Calculated properties

AgMgGaSe<sub>3</sub> (space group Cm) was studied in HSEsol, where its ε<sub>∞</sub> equals 6.00, its min. optical phonon freq. (Γ point) equals 38 cm⁻¹ and its wavenumber of the highest vibrational mode at the Brillouin zone center with TO–LO splitting equals 333 cm⁻¹.
Within r2SCAN meta-GGA, TaMoNiB2 (space group Imm2) is found to have a V/N of 10.6 A^3/atom.
Within r2SCAN+U, iron(II) aluminate (space group I4<sub>1</sub>/amd) (temperature: 300) is found to have a r2SCAN+U BTE 4ph share of heat-carrying phonon scattering at T = 300 K of 5.7 % and a thermal-conductivity-weighted median phonon mean free path Λ<sub>50</sub> at 300 K (Boltzmann transport, r2SCAN with Hubbard U) of 53.4 nm.
Within r2SCAN meta-GGA, Cu<sub>3</sub>Hg<sub>2</sub>Ga<sub>3</sub>Sn<sub>4</sub>Se<sub>16</sub> (space group P-4) is found to have a rigidity modulus of 19 GPa and a Young's modulus E of 47 GPa.
Within r2SCAN meta-GGA, a (311)-oriented Mg<sub>2</sub>RuO<sub>4</sub> surface (space group Fd-3m) (remark: may be polar) is found to have a surface energy per unit area of 1.27 J m⁻².
Si<sub>3</sub>O<sub>6</sub>At (space group C2/m) was studied in HSE06 hybrid DFT, where its calculated E<sub>g</sub>^dir equals 2.64 eV.
Within Meep, on r2SCAN with the gap of HSE06, Bi2SnS4 (space group Pnma) is found to have a wire grid polarizer contrast ratio at 365 nm of 45.7 dB and an optical transmission through the wire-grid polarizer (WGP) at 365 nm of 54 %.
Within HSE06 hybrid DFT, CuCd<sub>2</sub>GaS<sub>4</sub> (space group Cm) is found to have a calculated band gap of 1.14 eV.